DFT-PBEsol gives BaIrSiO6 (P312) (at the lattice parameters of BaIrGeO6) a N(E) within ~0.2 eV of EF of 0.619 states/eV per atom, a spin polarization ratio near the Fermi energy of 24.68 % and a largest local magnetic moment (spin contribution) of 0.692 μ_B. EAM (force field) predicts that MgTa3Fe8 (R3m) (remark: without LO-TO splitting) has a top zone-centre optical mode of 420 cm-1. hybrid DFT (HSE06) gives TaNiSi2 (Cmcm) (at the lattice parameters of ZrNiSi2) a N(E) within ~0.2 eV of EF of 0.356 states/eV per atom. TM predicts that V4WIr5 (P4/mmm) (remark: doubtful: it includes the strain energy of another functional's geometry) has a formation energy per atom of -0.45 eV/atom. DFT (r2SCAN) predicts that Li2SiWO6 (R3) has a cell parameter a of 4.894 Å, a lattice parameter c of 13.99 Å, a crystallographic density Dx of 5.525 g/cm3 and a mean NN distance of 1.847 Å. rev-vdW-DF2 predicts that PbC2O4 (C2/c) (+0.8% biaxial strain in the (010) plane) has a computed minimum vertical band gap of 2.839 eV. DFT-PBEsol predicts that Ti3VO8 (Immm) ((100) plane strained biaxially by -1.5%) has an atomic volume of 10.0 A^3/atom. hybrid DFT (HSE06) predicts that ZrNbSe3Te (Pm) (+3% biaxial strain in the (001) plane, other dimensions held) has a computed E_gap of 0.00 eV.